Relaxed structures from a DFT study of interstitial Mg at the threading edge (a-type) dislocation in AlN (P63mc)

They can include metastable forms and reference structures, such as a clean host or a free molecule. Learned potentials proposed many of the starting structures, and made any amorphous part.

The defect in the dipole's cell (Al340MgN340, charge -3, net moment 1 μB), relaxed in r2SCAN:
681
Lattice="26.4386 0 -0.0002 1.6211 26.9622 -0.0001 0 0 9.9566" pbc="T T T"
Al 4.479 16.852 -0.001
Al 5.923 19.619 -0.001
N 8.976 9.046 1.831
N 22.171 16.282 1.843
N 19.261 16.416 1.843
N 20.738 19.013 1.792
N 23.583 19.024 1.82
N 17.91 19.32 1.844
N 19.689 21.934 1.826
N 18.915 0.148 1.902
N 22.207 0.129 1.903
N 25.547 0.298 1.898
N 15.578 0.351 1.897
N 2.42 0.47 1.899
N 5.716 0.629 1.902
N 12.26 0.565 1.899
N 8.984 0.681 1.903
N 20.573 2.796 1.896
N 23.815 2.83 1.902
N 17.327 2.874 1.902
N 0.664 2.965 1.902
N 3.978 3.136 1.904
N 14.024 3.058 1.903
N 7.33 3.327 1.907
N 10.672 3.291 1.906
N 19.013 5.498 1.899
N 22.186 5.472 1.898
N 25.376 5.531 1.901
N 15.811 5.61 1.905
N 2.171 5.669 1.906
N 12.53 5.826 1.913
N 5.472 5.886 1.915
N 8.975 6.246 1.941
N 20.656 8.18 1.89
N 23.715 8.189 1.891
N 17.614 8.26 1.89
N 26.767 8.288 1.893
N 14.621 8.428 1.889
N 3.331 8.474 1.89
N 11.742 8.707 1.867
N 6.201 8.762 1.865
N 19.202 10.942 1.88
N 22.181 10.891 1.88
N 25.163 10.954 1.884
N 1.675 11.124 1.887
N 16.257 11.099 1.882
N 13.356 11.332 1.88
N 4.579 11.371 1.883
N 7.479 11.606 1.869
N 10.471 11.59 1.868
N 20.702 13.619 1.865
N 23.652 13.623 1.871
N 17.775 13.769 1.871
N 26.583 13.779 1.88
N 3.052 14.016 1.886
N 14.871 13.992 1.878
N 5.98 14.219 1.882
N 11.956 14.204 1.878
N 8.971 14.283 1.879
N 25.084 16.414 1.866
N 1.539 16.673 1.884
N 16.37 16.66 1.868
N 4.478 16.863 1.886
N 13.443 16.855 1.878
N 7.464 16.961 1.885
N 10.466 16.959 1.883
N 26.416 19.324 1.881
N 2.925 19.508 1.885
N 14.98 19.513 1.871
N 5.931 19.624 1.888
N 11.99 19.628 1.882
N 8.963 19.666 1.887
N 24.559 21.917 1.858
N 16.696 22.126 1.854
N 27.622 22.102 1.88
N 4.289 22.241 1.89
N 7.408 22.324 1.892
N 10.523 22.334 1.89
N 13.625 22.266 1.881
N 18.712 24.611 1.891
N 25.653 24.593 1.906
N 2.518 24.776 1.896
N 15.407 24.828 1.89
N 5.762 24.918 1.897
N 8.975 24.99 1.897
N 12.178 24.961 1.894
N 22.182 24.33 2.044
Al 22.162 18.057 2.439
Al 18.943 1.946 2.474
Al 22.19 1.927 2.474
Al 15.648 2.133 2.479
Al 25.481 2.075 2.481
Al 2.35 2.249 2.483
Al 5.68 2.424 2.483
Al 12.319 2.357 2.481
Al 8.996 2.486 2.482
Al 20.593 4.588 2.481
Al 23.787 4.621 2.483
Al 0.58 4.747 2.487
Al 17.393 4.665 2.483
Al 14.139 4.84 2.488
Al 3.858 4.914 2.49
Al 7.232 5.113 2.505
Al 10.799 5.067 2.514
Al 19.109 7.292 2.486
Al 22.185 7.266 2.486
Al 25.27 7.323 2.489
Al 16.055 7.401 2.49
Al 1.9 7.453 2.493
Al 4.897 7.641 2.495
Al 13.058 7.589 2.494
Al 7.708 7.936 2.503
Al 10.217 7.897 2.498
Al 20.677 9.975 2.483
Al 23.687 9.984 2.485
Al 17.685 10.058 2.484
Al 26.686 10.084 2.489
Al 14.733 10.228 2.486
Al 3.206 10.268 2.49
Al 6.106 10.529 2.487
Al 11.83 10.485 2.484
Al 8.971 10.741 2.485
Al 19.203 12.735 2.476
Al 22.176 12.682 2.477
Al 25.153 12.746 2.483
Al 1.659 12.92 2.487
Al 16.267 12.899 2.479
Al 13.357 13.124 2.483
Al 4.571 13.156 2.489
Al 10.448 13.341 2.489
Al 7.489 13.354 2.491
Al 20.686 15.406 2.464
Al 23.652 15.407 2.472
Al 17.765 15.566 2.469
Al 26.586 15.572 2.483
Al 3.054 15.811 2.488
Al 14.862 15.791 2.477
Al 5.991 15.993 2.49
Al 11.936 15.981 2.486
Al 8.966 16.053 2.489
Al 19.269 18.2 2.459
Al 25.05 18.203 2.473
Al 1.491 18.473 2.487
Al 16.406 18.463 2.466
Al 13.466 18.644 2.479
Al 4.449 18.65 2.487
Al 7.455 18.743 2.487
Al 10.472 18.741 2.485
Al 20.933 20.757 2.511
Al 18.139 21.103 2.461
Al 26.138 21.112 2.475
Al 2.762 21.293 2.478
Al 15.138 21.301 2.468
Al 5.864 21.409 2.481
Al 12.064 21.415 2.477
Al 8.969 21.452 2.481
Al 20.369 23.612 2.462
Al 23.991 23.624 2.473
Al 17.013 23.886 2.456
Al 27.345 23.866 2.468
Al 4.166 24.021 2.476
Al 13.768 24.048 2.47
Al 7.381 24.111 2.478
Al 10.571 24.122 2.477
Al 22.176 26.163 2.475
Al 18.832 26.378 2.466
Al 25.529 26.361 2.469
Al 2.416 26.55 2.476
Al 15.506 26.607 2.471
Al 5.715 26.704 2.478
Al 8.98 26.784 2.478
Al 12.226 26.752 2.476
Al 23.283 20.763 2.562
N 8.969 10.711 4.34
N 20.674 15.362 4.342
N 22.14 18.005 4.296
N 25.087 18.137 4.347
N 19.273 18.171 4.325
N 18.154 21.084 4.342
N 18.936 1.986 4.387
N 22.197 1.968 4.387
N 25.489 2.112 4.389
N 15.64 2.166 4.39
N 2.356 2.283 4.391
N 12.307 2.39 4.395
N 5.684 2.452 4.396
N 8.994 2.511 4.397
N 20.594 4.608 4.387
N 23.791 4.642 4.387
N 17.392 4.686 4.389
N 0.58 4.769 4.389
N 3.855 4.938 4.395
N 14.137 4.864 4.394
N 7.241 5.143 4.402
N 10.767 5.11 4.403
N 19.112 7.291 4.379
N 22.187 7.267 4.38
N 25.268 7.323 4.381
N 1.887 7.447 4.38
N 16.066 7.393 4.378
N 4.865 7.616 4.373
N 13.085 7.566 4.373
N 7.677 7.844 4.353
N 10.249 7.816 4.353
N 17.678 10.039 4.373
N 20.675 9.96 4.372
N 23.691 9.969 4.374
N 26.694 10.067 4.377
N 3.214 10.246 4.377
N 14.724 10.205 4.374
N 6.109 10.499 4.365
N 11.823 10.456 4.366
N 19.19 12.706 4.362
N 22.178 12.654 4.362
N 25.167 12.719 4.369
N 1.68 12.891 4.375
N 16.248 12.871 4.368
N 4.588 13.131 4.374
N 13.338 13.097 4.37
N 7.496 13.332 4.364
N 10.437 13.318 4.363
N 23.661 15.37 4.352
N 17.747 15.535 4.355
N 26.615 15.532 4.367
N 3.074 15.785 4.376
N 14.841 15.762 4.365
N 6.003 15.975 4.373
N 8.964 16.037 4.371
N 11.921 15.96 4.369
N 1.507 18.45 4.374
N 16.39 18.433 4.351
N 4.461 18.636 4.378
N 13.454 18.627 4.368
N 7.459 18.733 4.377
N 10.468 18.73 4.375
N 23.339 20.652 4.396
N 26.173 21.11 4.377
N 2.78 21.292 4.383
N 15.134 21.296 4.371
N 5.871 21.411 4.383
N 12.06 21.414 4.378
N 8.97 21.452 4.382
N 20.362 23.61 4.38
N 24.039 23.668 4.406
N 16.998 23.906 4.373
N 27.368 23.895 4.384
N 4.177 24.041 4.387
N 7.385 24.126 4.387
N 10.569 24.134 4.385
N 13.76 24.063 4.381
N 22.178 26.237 4.411
N 18.825 26.408 4.382
N 25.542 26.409 4.383
N 2.427 26.587 4.387
N 15.494 26.64 4.385
N 5.722 26.733 4.39
N 8.981 26.806 4.39
N 12.219 26.776 4.388
Al 5.454 5.891 4.949
Al 8.976 6.295 4.87
Al 20.798 19.159 4.946
Al 17.956 19.308 4.941
Al 22.181 24.341 4.935
Al 22.201 0.139 4.962
Al 18.917 0.152 4.959
Al 25.53 0.312 4.966
Al 15.599 0.351 4.962
Al 2.411 0.491 4.969
Al 5.715 0.645 4.968
Al 12.273 0.576 4.964
Al 8.989 0.692 4.966
Al 20.573 2.798 4.965
Al 23.808 2.839 4.965
Al 17.335 2.88 4.964
Al 0.654 2.982 4.968
Al 14.035 3.07 4.965
Al 3.971 3.156 4.968
Al 7.329 3.345 4.962
Al 10.677 3.311 4.961
Al 19.019 5.498 4.967
Al 22.185 5.474 4.968
Al 25.367 5.537 4.968
Al 15.827 5.612 4.964
Al 2.155 5.677 4.966
Al 12.547 5.828 4.95
Al 20.657 8.176 4.971
Al 23.712 8.187 4.972
Al 17.62 8.252 4.972
Al 26.76 8.283 4.974
Al 14.631 8.413 4.974
Al 3.321 8.46 4.977
Al 6.203 8.726 4.968
Al 11.741 8.674 4.966
Al 8.973 8.987 4.954
Al 19.199 10.934 4.97
Al 22.18 10.886 4.971
Al 25.164 10.947 4.974
Al 1.68 11.11 4.977
Al 16.253 11.086 4.971
Al 13.348 11.312 4.972
Al 4.587 11.351 4.976
Al 7.488 11.58 4.974
Al 10.46 11.563 4.973
Al 20.697 13.616 4.964
Al 23.651 13.62 4.969
Al 17.771 13.765 4.965
Al 26.59 13.765 4.974
Al 3.061 14.001 4.976
Al 14.863 13.977 4.968
Al 5.989 14.203 4.977
Al 11.946 14.187 4.973
Al 8.97 14.27 4.975
Al 22.157 16.296 4.95
Al 19.275 16.434 4.958
Al 25.083 16.401 4.967
Al 1.536 16.663 4.972
Al 16.376 16.651 4.958
Al 13.444 16.843 4.97
Al 4.48 16.853 4.978
Al 10.466 16.949 4.975
Al 7.466 16.953 4.977
Al 23.548 18.992 4.955
Al 26.372 19.32 4.961
Al 2.908 19.502 4.977
Al 15.006 19.503 4.964
Al 5.925 19.62 4.978
Al 12.002 19.622 4.973
Al 8.966 19.662 4.976
Al 19.936 21.751 4.961
Al 24.461 21.872 4.979
Al 16.767 22.114 4.973
Al 27.594 22.107 4.975
Al 4.277 22.246 4.976
Al 7.407 22.329 4.975
Al 10.533 22.336 4.972
Al 13.652 22.263 4.969
Al 18.758 24.572 4.959
Al 25.626 24.601 4.954
Al 2.499 24.793 4.967
Al 15.435 24.831 4.959
Al 5.756 24.933 4.971
Al 8.978 25 4.97
Al 12.191 24.968 4.966
N 11.742 8.707 6.845
N 6.201 8.762 6.843
N 8.976 9.046 6.809
N 7.479 11.607 6.847
N 10.471 11.59 6.847
N 20.701 13.613 6.843
N 23.656 13.614 6.848
N 22.18 16.254 6.818
N 19.271 16.427 6.834
N 25.088 16.406 6.846
N 16.373 16.662 6.846
N 20.826 19.048 6.78
N 23.574 18.966 6.816
N 17.935 19.319 6.818
N 14.994 19.509 6.85
N 19.833 21.923 6.781
N 22.22 0.129 6.873
N 18.905 0.152 6.87
N 25.547 0.294 6.876
N 15.576 0.355 6.875
N 2.42 0.469 6.877
N 5.716 0.628 6.88
N 12.261 0.564 6.878
N 8.985 0.68 6.881
N 20.574 2.794 6.878
N 23.815 2.829 6.877
N 17.328 2.875 6.878
N 0.664 2.964 6.88
N 3.978 3.136 6.882
N 14.024 3.06 6.881
N 7.33 3.326 6.885
N 10.672 3.291 6.884
N 19.013 5.497 6.877
N 22.186 5.471 6.876
N 25.376 5.53 6.879
N 15.811 5.61 6.883
N 2.171 5.668 6.885
N 12.53 5.827 6.892
N 5.472 5.886 6.893
N 8.975 6.246 6.919
N 20.655 8.179 6.868
N 23.715 8.188 6.869
N 17.614 8.26 6.868
N 26.768 8.287 6.871
N 14.622 8.429 6.867
N 3.331 8.474 6.868
N 19.202 10.941 6.858
N 22.181 10.889 6.858
N 25.164 10.951 6.862
N 1.676 11.123 6.866
N 16.258 11.1 6.861
N 13.357 11.332 6.858
N 4.579 11.371 6.861
N 17.777 13.773 6.851
N 26.585 13.776 6.86
N 3.052 14.016 6.864
N 14.872 13.993 6.857
N 5.98 14.22 6.86
N 11.956 14.204 6.857
N 8.971 14.284 6.858
N 1.538 16.673 6.861
N 4.478 16.864 6.864
N 13.445 16.855 6.856
N 7.464 16.962 6.864
N 10.467 16.959 6.861
N 26.403 19.32 6.85
N 2.92 19.509 6.863
N 5.929 19.624 6.867
N 11.996 19.627 6.861
N 8.965 19.666 6.866
N 24.44 21.876 6.866
N 16.754 22.108 6.86
N 27.587 22.096 6.871
N 4.279 22.239 6.871
N 7.407 22.323 6.871
N 10.528 22.332 6.869
N 13.643 22.26 6.864
N 22.193 24.331 6.896
N 18.699 24.627 6.859
N 25.661 24.584 6.858
N 2.516 24.772 6.871
N 15.412 24.822 6.865
N 5.761 24.917 6.875
N 8.976 24.989 6.875
N 12.18 24.958 6.872
Al 20.687 15.4 7.438
Al 23.657 15.395 7.45
Al 17.772 15.578 7.445
Al 22.133 18.023 7.419
Al 19.347 18.259 7.398
Al 16.435 18.468 7.439
Al 18.318 21.098 7.388
Al 15.176 21.295 7.442
Al 20.301 23.551 7.424
Al 17.022 23.878 7.434
Al 13.774 24.045 7.447
Al 18.829 26.382 7.448
Al 15.508 26.603 7.449
Al 18.941 1.947 7.459
Al 22.194 1.926 7.46
Al 15.647 2.136 7.456
Al 25.48 2.073 7.459
Al 2.35 2.248 7.461
Al 5.68 2.423 7.461
Al 12.32 2.356 7.459
Al 8.996 2.485 7.46
Al 20.593 4.587 7.461
Al 23.788 4.62 7.462
Al 0.58 4.745 7.465
Al 17.393 4.665 7.462
Al 14.138 4.841 7.466
Al 3.858 4.913 7.468
Al 7.232 5.113 7.483
Al 10.799 5.067 7.492
Al 19.109 7.292 7.464
Al 22.185 7.266 7.464
Al 25.27 7.323 7.467
Al 16.055 7.401 7.468
Al 1.9 7.452 7.471
Al 4.897 7.641 7.474
Al 13.058 7.59 7.472
Al 7.708 7.936 7.481
Al 10.217 7.898 7.477
Al 20.677 9.974 7.461
Al 23.688 9.982 7.463
Al 17.685 10.058 7.463
Al 26.687 10.082 7.468
Al 14.733 10.229 7.464
Al 3.207 10.267 7.469
Al 6.106 10.529 7.465
Al 11.83 10.485 7.462
Al 8.971 10.741 7.463
Al 19.203 12.735 7.454
Al 22.177 12.679 7.455
Al 25.156 12.741 7.462
Al 1.661 12.919 7.466
Al 16.268 12.902 7.457
Al 13.358 13.125 7.461
Al 4.572 13.156 7.467
Al 10.448 13.341 7.467
Al 7.489 13.355 7.469
Al 26.591 15.568 7.462
Al 3.054 15.812 7.465
Al 14.866 15.794 7.454
Al 5.991 15.994 7.469
Al 11.937 15.981 7.464
Al 8.966 16.054 7.468
Al 25.059 18.185 7.461
Al 1.485 18.475 7.459
Al 13.477 18.645 7.456
Al 4.446 18.651 7.465
Al 7.455 18.743 7.465
Al 10.476 18.741 7.463
Al 23.183 20.633 7.458
Al 26.092 21.093 7.459
Al 2.746 21.291 7.459
Al 5.86 21.409 7.46
Al 12.075 21.414 7.455
Al 8.971 21.451 7.46
Al 24.041 23.628 7.462
Al 27.347 23.866 7.453
Al 4.165 24.02 7.455
Al 7.381 24.11 7.457
Al 10.573 24.121 7.455
Al 22.174 26.186 7.456
Al 25.532 26.353 7.454
Al 2.416 26.546 7.456
Al 5.715 26.703 7.457
Al 8.98 26.783 7.456
Al 12.227 26.75 7.454
N 7.677 7.844 9.331
N 10.249 7.817 9.331
N 6.109 10.499 9.343
N 11.823 10.456 9.344
N 8.968 10.711 9.319
N 19.189 12.706 9.341
N 22.178 12.655 9.341
N 25.168 12.72 9.348
N 16.248 12.872 9.346
N 13.337 13.097 9.348
N 7.496 13.332 9.342
N 10.436 13.318 9.341
N 20.676 15.36 9.321
N 23.664 15.369 9.331
N 17.746 15.538 9.332
N 26.607 15.543 9.347
N 14.84 15.762 9.344
N 8.964 16.037 9.349
N 11.92 15.96 9.347
N 22.142 17.989 9.295
N 19.28 18.185 9.288
N 25.059 18.168 9.332
N 1.503 18.444 9.349
N 16.395 18.432 9.331
N 13.455 18.625 9.346
N 23.127 20.709 9.258
N 18.191 21.066 9.303
N 15.141 21.288 9.344
N 20.202 23.564 9.321
N 24.164 23.628 9.333
N 22.174 26.348 9.335
N 18.924 2.005 9.369
N 22.21 1.984 9.369
N 25.491 2.112 9.366
N 15.636 2.171 9.368
N 2.357 2.283 9.369
N 12.306 2.391 9.373
N 5.684 2.452 9.375
N 8.993 2.511 9.375
N 20.595 4.611 9.365
N 23.794 4.646 9.366
N 17.389 4.691 9.367
N 0.581 4.769 9.368
N 3.856 4.938 9.373
N 14.135 4.866 9.373
N 7.241 5.143 9.38
N 10.765 5.11 9.381
N 19.112 7.292 9.357
N 22.187 7.268 9.358
N 25.269 7.325 9.359
N 1.887 7.447 9.358
N 16.065 7.395 9.356
N 4.864 7.616 9.351
N 13.085 7.567 9.351
N 17.678 10.039 9.351
N 20.675 9.96 9.35
N 23.692 9.97 9.352
N 26.694 10.068 9.355
N 3.213 10.247 9.355
N 14.724 10.206 9.352
N 1.678 12.895 9.354
N 4.588 13.131 9.352
N 3.074 15.784 9.353
N 6.002 15.974 9.351
N 4.458 18.635 9.355
N 7.458 18.733 9.355
N 10.467 18.73 9.353
N 26.122 21.074 9.353
N 2.763 21.286 9.359
N 5.866 21.409 9.361
N 12.062 21.412 9.355
N 8.969 21.452 9.36
N 16.977 23.909 9.354
N 27.382 23.888 9.365
N 4.179 24.038 9.365
N 7.385 24.125 9.365
N 10.568 24.134 9.363
N 13.756 24.062 9.359
N 18.82 26.419 9.364
N 25.545 26.403 9.366
N 2.428 26.584 9.366
N 15.491 26.641 9.364
N 5.723 26.731 9.369
N 8.98 26.805 9.368
N 12.218 26.776 9.367
Al 8.977 6.295 9.848
Al 22.184 0.142 9.93
Al 18.933 0.162 9.93
Al 25.528 0.311 9.943
Al 15.597 0.358 9.939
Al 2.41 0.49 9.947
Al 5.714 0.645 9.947
Al 12.271 0.578 9.942
Al 8.989 0.692 9.944
Al 20.573 2.798 9.939
Al 23.812 2.843 9.944
Al 17.33 2.887 9.943
Al 0.655 2.982 9.946
Al 14.033 3.072 9.943
Al 3.971 3.156 9.946
Al 7.329 3.345 9.94
Al 10.677 3.312 9.939
Al 19.019 5.499 9.945
Al 22.186 5.475 9.946
Al 25.368 5.539 9.947
Al 15.825 5.615 9.943
Al 2.155 5.677 9.944
Al 12.546 5.829 9.928
Al 5.454 5.891 9.927
Al 20.657 8.176 9.949
Al 6.203 8.726 9.946
Al 11.741 8.674 9.945
Al 8.973 8.987 9.932
Al 19.198 10.934 9.948
Al 22.18 10.886 9.949
Al 16.253 11.087 9.949
Al 20.696 13.614 9.942
Al 23.653 13.619 9.948
Al 17.771 13.766 9.941
Al 14.863 13.977 9.946
Al 22.162 16.281 9.934
Al 19.275 16.433 9.919
Al 25.073 16.418 9.948
Al 16.373 16.649 9.936
Al 13.443 16.842 9.947
Al 20.792 19.099 9.883
Al 23.513 19.05 9.922
Al 17.955 19.302 9.914
Al 15.005 19.499 9.939
Al 12.001 19.621 9.95
Al 19.825 21.833 9.905
Al 24.401 21.864 9.918
Al 16.766 22.109 9.914
Al 27.564 22.093 9.944
Al 10.533 22.335 9.949
Al 13.655 22.261 9.941
Mg 22.176 24.279 9.879
Al 18.727 24.586 9.929
Al 25.64 24.584 9.946
Al 2.503 24.789 9.949
Al 15.424 24.833 9.939
Al 5.756 24.931 9.949
Al 8.978 25 9.948
Al 12.188 24.967 9.944
Al 23.712 8.187 9.95
Al 17.62 8.252 9.95
Al 26.761 8.284 9.953
Al 14.631 8.415 9.952
Al 3.321 8.461 9.955
Al 25.165 10.947 9.953
Al 1.679 11.112 9.955
Al 13.348 11.313 9.95
Al 4.588 11.351 9.954
Al 7.487 11.58 9.952
Al 10.459 11.563 9.951
Al 26.588 13.772 9.953
Al 3.061 14.001 9.954
Al 5.989 14.203 9.955
Al 11.945 14.187 9.951
Al 8.97 14.27 9.953
Al 1.537 16.661 9.952
Al 10.466 16.949 9.953
Al 7.465 16.953 9.955
Al 26.377 19.307 9.952
Al 2.904 19.499 9.955
Al 8.965 19.662 9.954
Al 4.267 22.243 9.951
Al 7.405 22.328 9.952
